Computed values

| Crystal | Space group | Case | Theory | Remark | Defect formation energy [eV] |
|---|---|---|---|---|---|
| Pb$_7$S$_5$SeTe | Cm | neutral S vacancy (site 2 of 5), 42-atom cell, from the pure elements | DFT (PBEsol) | - | 2.0 |
| strontium iron niobate | P2$_1$/c | neutral Sr vacancy, 40-atom cell, from the pure elements | DFT (PBEsol) | not the ground state | 6.4 |